compound & space group & case & theory & result & experiment \\
\hline
Ho$_2$LuS$_6$Sc & R3 & - & r2SCAN+rVV10 & volumetric mass density 5.26 g/cm3; ΔE vs. competing phases 35 meV/atom & - \\
LiIrS2 & P-3m1 & - & r2SCAN & ΔE$_f$ -0.89 eV/atom & - \\
Bi$_2$PbSe$_4$ & R$\bar{3}$m & - & rev-vdW-DF2 & volumetric mass density 7.68 g/cm3; ΔE vs. competing phases 0 meV/atom & - \\
Cl$_3$Cu$_3$Hg$_2$S$_2$ & C2/m & gap: HSE06, wavelength: 589, thickness: 500 & r2SCAN+rVV10 with independent particles and HSE06's gap & high-frequency dielectric constant ε$_∞$ in the independent-particle approximation 5.75 & - \\
Cl$_6$CuNiTl$_2$ & I4/mmm & - & r2SCAN+U & maximum local magnetic moment 1.60 μ_B; μ$_{0M}$ 0.00 T; energy change from FM to the most stable non-FM ordering -3 meV per magnetic atom & - \\
O$_{12}$S$_3$Sc$_2$ & R$\bar{3}$c & - & an optimally tuned hybrid & theoretical band gap 9.03 eV & - \\
Ge3Te2S & P3m1 & - & PBE & volumetric mass density 5.45 g/cm3; ΔE vs. competing phases 42 meV/atom; cohesive energy 3.29 eV/atom & - \\
AlO$_6$Pb$_2$Ta & Fm$\bar{3}$m & - & PBEsol, harmonic & lowest zone-centre optic phonon wavenumber calculated with PBEsol (negative when imaginary) 31 1/cm; GGA-PBEsol frequency of the top Gamma-point phonon excluding the LO shift 822 1/cm; PBEsol-calculated frequency of the lowest-lying cell-doubling phonon (negative for an unstable mode) 31 1/cm; largest imaginary phonon frequency from PBEsol (shown as negative, 0 if none) 0 1/cm; highest phonon frequency calculated with PBEsol 822 1/cm; PBEsol mean phonon frequency ⟨ω⟩ 305 1/cm & - \\
CrIn$_2$O$_6$Rb$_3$ & R$\bar{3}$m & - & r2SCAN & volume per atom 14.6 A^3/atom & - \\
Mn2Au & I4/mmm & - & r2SCAN & ΔE$_f$ -0.34 eV/atom & - \\
Cl$_6$CrLiV & Pnn2 & - & PBE & ΔE$_f$ -1.33 eV/atom & - \\
dolerophanite (Cu$_2$O$_5$S) & - & - & r2SCAN & volumetric mass density 4.17 g/cm3; ΔE vs. competing phases 15 meV/atom; cohesive energy 4.21 eV/atom & density = 4.171 g/cm³ (dolerophanite, 298 K, X-ray diffraction) \\